* ZrO2:S in the polar Pca21 orthorhombic phase, 1.56% anion-site substitution, stress-free, Zr32O63S cell, uniform polarization reversal with the polar and spacer layers swapping roles: DFT (PBEsol) (remark: not checked against measurements) ΔE between final and initial polarization states, E_final − E_initial, with dopants kept on their original sites 20.1 meV per formula unit, spontaneous polarization P_s (half the switched charge along c) 53.8 μC/cm²